Simulation summary

With r²SCAN+U, we obtain for Na3Fe3TiO8 (P2/m) a theoretical density of 4.04 g/cm³ and an energy relative to the most stable decomposition products of 27 meV atom⁻¹.
With r²SCAN+rVV10, we obtain for Rb$_{2}$LiTaO$_{4}$ (Cmc2$_{1}$, orthorhombic) a total magnetic moment per atom of 0.00 μ_B/atom.
With r²SCAN, we obtain for BaSrHf2O6 (Imm2) a theoretical density of 7.95 g/cm³, an energy relative to the most stable decomposition products of 13 meV atom⁻¹ and an energy of cohesion of 7.00 eV/atom.
Calculations on Ni3TeO6 (Pc) with r²SCAN yield a shear elastic modulus of 93 GPa and a tensile modulus of 240 GPa.
With r²SCAN+rVV10, we obtain for CoRuP (Pnma, orthorhombic) a volume per atom of 11.5 Å^3/atom.
With r²SCAN+rVV10, we obtain for (NH$_{4}$)$_{2}$B$_{4}$O$_{7}$·H$_{2}$O (Cc, monoclinic) a formation energy from the elements of -1.49 eV/atom.
With HSE, we obtain for Li2RbI3 (#115) a theoretical E$_{g}$^dir of 5.03 eV.
With r²SCAN, we obtain for Cs$_{2}$K$_{2}$P$_{2}$O$_{7}$ (Cm, monoclinic) a total magnetic moment per atom of 0.00 μ_B/atom.
With r²SCAN, we obtain for Be2AlB (Cmcm) a total magnetic moment per atom of 0.00 μ_B/atom.
With r²SCAN+D4, we obtain for AgBiOS (P4/nmm, tetragonal) a volume per atom of 17.6 Å^3/atom.
With r²SCAN+rVV10, harmonic, we obtain for TlLuO$_{2}$ (R$\bar{3}$m, rhombohedral) a r2SCAN frequency of the lowest optical mode at Γ (negative values denote imaginary frequencies) of 34 1/cm, a highest zone-centre mode frequency from r²SCAN, neglecting LO–TO splitting of 548 1/cm, a lowest phonon frequency at cell-doubling wave vectors from r2SCAN (negative values denote imaginary modes) of 13 1/cm, a largest-magnitude imaginary frequency in the r2SCAN phonon spectrum (shown as negative, 0 if none) of 0 1/cm, an ω$_{max}$ (r2SCAN) of 626 1/cm and an average phonon frequency ⟨ω⟩ calculated with r2SCAN of 240 1/cm.
With r²SCAN, we obtain for TlTaF$_{6}$ (Fm$\bar{3}$m, cubic) a theoretical density of 3.95 g/cm³, an energy relative to the most stable decomposition products of 31 meV atom⁻¹ and an energy of cohesion of 5.09 eV/atom.
Calculations on Ti3P (I-4) with r²SCAN yield a formation energy from the elements of -0.91 eV/atom.
With r²SCAN, we obtain for Y$_{2}$SeS$_{2}$ (Pnma, orthorhombic) a theoretical density of 4.74 g/cm³, an energy relative to the most stable decomposition products of 15 meV atom⁻¹ and an energy of cohesion of 5.66 eV/atom.
Calculations on Nd3Pt3Sb4 (I-43d) with r²SCAN+rVV10 yield a shear elastic modulus of 21 GPa and a tensile modulus of 59 GPa.
Calculations on MgBe$_{2}$MnTe$_{4}$ (I$\bar{4}$2m, tetragonal) with r²SCAN+rVV10 yield a formation energy from the elements of -0.56 eV/atom.